First-principles data

a shorted capacitor of tetragonal (P4mm) BaTiO3 (001) on SrO-ended SrRuO3(001) and under Ir(001), 17 cation planes thick, ending in TiO2, cubic perovskite SrRuO3 and fcc Ir strained to fit the film, abrupt single-domain model, polarized away from the top interface, reached by spontaneous reversal from the opposite polarity, at the interface that the polarization points toward / r²SCAN+rVV10 (remark: not checked against measurements) / number of contacts from film Ti to electrode Sr, normalized by interface area 25.4 per nm² / minimum Ti(film)–Sr(electrode) interatomic distance d_min 3.41 Å / average length of interfacial contacts between Ti atoms of the film and Sr atoms of the electrode 3.41 Å / number of contacts from film Ba to electrode Sr, normalized by interface area 6.4 per nm² / minimum Ba(film)–Sr(electrode) interatomic distance d_min 3.99 Å / average length of interfacial contacts between Ba atoms of the film and Sr atoms of the electrode 3.99 Å